[r2SCAN] Sr2FeO3F [P4/nmm], +1% biaxial strain in the (001) plane: net moment = 0.69 μB per atom
[HSEsol] CsCl-type CoSi [Pm-3m]: net moment = 0.48 μB per atom
[PBE] Sn4CoMn [I422], (110) biaxial strain, ε = +0.75% (remark: doubtful): net moment = 0.00 μB per atom
[PBE] NiMo3C3 [Cmcm]: net moment = 0.00 μB per atom
[LDA] hcp Ni [P63/mmc]: net moment = 0.58 μB per atom [lab value: Ni (fcc, Fm-3m): saturation moment per atom = 0.61 μB]
[PBEsol] HfMnLa2O6 [P4/mmm], P = 6 GPa: net moment = 0.25 μB per atom
[LDA] Sn2Co3Mn3 [P-4m2]: net moment = 1.33 μB per atom
[PBEsol] Ti3BaO6 [P4/mmm]: net moment = 0.17 μB per atom
[PBE] CoPtFeMn [P4mm], uniaxial strain ε = -4.5% along [001]: net moment = 2.19 μB per atom
[PBEsol] SrCaRu2O6 [Imm2], +0.75% uniaxial strain along [100]: net moment = 0.36 μB per atom
[LDA] SnGaV6 [Pm-3], ferromagnetic: net moment = 0.00 μB per atom
[r2SCAN] Ni2PdFe3 [C2/m]: net moment = 1.71 μB per atom